Computed values

Compound	Theory	Remark	Log10 of the forward rate constant in s⁻¹ (200 °C)	Log10 of the forward rate constant in s⁻¹ (300 °C)	Log10 of the forward rate constant in s⁻¹ (400 °C)	Log10 of the backward rate constant in s⁻¹ (300 °C)
formation of Mo(HCl)(NH2)Cl* from Mo(NH3)Cl2* on the Mo/N-terminated (001) surface of β-Mo2N	harmonic transition-state theory on optB88-vdW//rev-vdW-DF2	the same calculation in rev-vdW-DF2 missed its lab check on barriers	-4.0	-1.1	1.0	9.5